DFT results

## RhSi in Pnma, free-standing 0.31 nm thick (010) film, 2 atomic layers, 300 K, current along [100]
PBEsol + non-self-consistent spin-orbit coupling on rescaled r²SCAN geometries results
remark: not checked against measurements; very sensitive to the Fermi level
conductivity normalised by its bulk value at the same constant τ: 6.09

## hexagonal Pd₂Si in P6̄2m, freestanding 0.55 nm (0001) film, 3 atomic planes, Pd/Si termination top and bottom, bulk-truncated distance to the next Pd/Si layer 1.75 Å, 300 K, I ∥ [11̄00]
DFT-r2SCAN results
remark: not checked against measurements
conductivity normalised by its bulk value at the same constant τ: 1.48